Computed values

1. Ag₄TeSe₅ [I4/m, No. 87]: WC formation energy per atom -0.05 eV/atom